1. Pt1 V1 in P4/mmm, +1% equibiaxial strain in (001): MEAM (force field) strain energy E_s 7.032 meV/atom, direction-averaged in-plane stress σ_ip (positive for tension) 8.098 GPa
2. Al1 As1 In1 P1 in Pmm2, lattice fixed to that of InGaPAs: M06-SX calculated minimum direct energy gap 1.767 eV